α-cristobalite SiO2(101) surface with 4.9 single silanol groups per nm², surface O atom (bonded to Si, and to B of the adsorbate; 0.3 Å below the adsorbate-free surface's top heavy atom) beside the adsorbed product of the step B-O-H* + Hf(NMe2)4 → B-O-Hf(NMe2)3* + HNMe2 (earlier: BCl3 binds at O-H and loses Cl as HCl, then H2O replaces the grafted group's Cl with OH, releasing HCl (twice)), surface coverage 0.61 nm⁻²; r2SCAN on r2SCAN+rVV10 geometries (remark: the product may have lower forms); O Bader charge (ground state) -1.61 e; final-state partial charge on O from Bader analysis, including the charge of the core hole -0.90 e